## YNbGeH [I4/mmm]
PBEsol results
volume: 15.6 Å³/atom

## RaSiO3 [Cmc21]
r2SCAN results
volume: 17.0 Å³/atom